{"compound": "SrCu2O3", "space_group": "Pmmn, orthorhombic", "system": "(100)-oriented surface, slab thickness = 5.9 Å", "method": "DFT-PBEsol", "D(E) averaged from about 0.2 eV below to about 0.2 eV above EF [states/eV per atom]": 0.636}